Computed values

| Compound | Symmetry | Theory | Result |
|---|---|---|---|
| rhombohedral LaScB2O6 | No. 167 | DFT-PBE | volume 12.1 Å³/atom |
| KAgSe | P4/nmm | r2SCAN+rVV10 | bulk modulus 34 GPa |
| rhombohedral FeLaSrO3 | No. 166 | r2SCAN+U | energy of formation -2.64 eV/atom |
| SrOsO4 | Pc | a study of an altermagnet's splitting in HSE06 (with r2SCAN's k-mesh correction) | mean altermagnetic splitting in HSE06 0.030 eV |
| CaLu2HfO6 | P-1 | DFT-r2SCAN | volume 12.9 Å³/atom |
| Cu5Pd2O8 | Immm | DFT-r2SCAN | energy of formation -0.64 eV/atom |
| CsOsO3F3 | P-1 | r2SCAN+rVV10 | energy of formation -1.89 eV/atom |
| trigonal GaRh3Mg2 | No. 164 | DFT-r2SCAN | volume 14.1 Å³/atom |